We ran HISS on a (10-10)-oriented Ti2Co3Ge surface (P63/mmc, no. 194) (8.3 Å film) and found that its calculated band gap is 0.00 eV.
When ordered Mg0.2Cd0.6Hg0.2Te (Cm, no. 8) is calculated with hybrid DFT (HSE06), the calculated band gap is 1.39 eV.